Simulation summary

With DFT (r2SCAN), we obtain for a dilute Zr dopant in rhombohedral TaV₂C₂ [R3̄m] a Ta-site substitutional solution enthalpy of Zr of -0.57 eV, an E_sol(Zr_Ta) at the solubility limit of 0.40 eV and a relaxation volume of Zr on the Ta site of 2.8 Å^3.